Simulation summary

| crystal | system | functional | remark | change in energy once the other metal atoms can change sites [eV] |
|---|---|---|---|---|
| FeF3(01-12) at its fivefold site | vacancy left by removing a top Fe atom (originally bonded to 5 F) and 3 F, 1.33 nm² cell | r2SCAN+rVV10 | not checked against measurements | -0.50 |